DFT results

According to PBE, ordered Sc₀.₅Al₀.₅N [P3m1, trigonal] has a volume of 12.6 A^3/atom.

Experiment gives Hf0.5Ti0.5O2 (orthorhombic, Pbcn) an optical gap of 3.42 eV (film, annealed, indirect allowed transition, XPS Hf:Ti 0.38:0.62, optical absorption). At the HSE03 level, ordered Hf₀.₅Ti₀.₅O₂ [P2₁/m, monoclinic] shows a computed VBM–CBM gap of 4.20 eV.

According to PBE, AlAg [C2/m] has a shortest Ag nearest-neighbour distance of 2.784 Å and a d_max from Ag to its first coordination shell of 3.017 Å.

According to r2SCAN, MgCuO₂ [Amm2, orthorhombic] has a maximum atom-resolved spin moment of 0.496 μB.

At the PBEsol level, WC-type TaAs shows a lowest zone-center optical phonon frequency (negative if imaginary) of 248.2 1/cm.

At the PET-OMat-S (machine-learned potential) level, HfSiC2 [R3m] shows a volume of 13.4 A^3/atom.

At the EAM (force field) level, Mg2Pb [Fm-3m] (+1.5% biaxial strain in the (001) plane, other dimensions held) shows a strain energy of 2.444 meV per atom and an average in-plane stress (σxx + σyy)/2 (tensile > 0) of 0.821 GPa.

At the SevenNet-l3i5 (machine-learned potential) level, Ta₂Mo₂TiC₅ [I4/mmm, tetragonal] shows an elastic modulus C44 of 79.53 GPa, a Poisson's ratio νH in the Hill approximation of 0.316, a longitudinal acoustic velocity (polycrystalline average) of 6.696 km/s, a vt (polycrystal) of 3.472 km/s and a θD from elastic constants of 524.3 K.